With HSE06, we obtain for Cu2ZnGa2Se5 (copper zinc gallium selenide) (C2, No. 5) a net magnetic moment μ of 0.0 μB per atom.